1. CsNa2P (space group R-3m), on the lattice of CsNa2As: HSEsol electron effective mass 0.15 electron masses
2. SrMgO₄ (space group C2): r2SCAN electron effective mass 1.48 electron masses
3. C₄H₈N₁₀O₈ (space group P1̄), +1.6% biaxial strain in the (010) plane, other dimensions held: HSE06+D3(BJ) (remark: doubtful) electron effective mass 4.47 electron masses
4. KAu2P (space group I-42d): r2SCAN (remark: doubtful) electron effective mass 0.18 electron masses
5. Zn₅SnS₅Se (space group Pm): r2SCAN electron effective mass 0.37 electron masses
6. C₆ClI₂N₃O₆ (space group C2): r²SCAN+D3(BJ) (remark: doubtful) electron effective mass 5.13 electron masses
7. C₁₀H₂F₄O₂Se (space group P1̄): HSEsol electron effective mass 1.05 electron masses
8. GaAlSTeSe (space group P1), -1.5% biaxial strain in the (100) plane, other dimensions held: r2SCAN electron effective mass 0.33 electron masses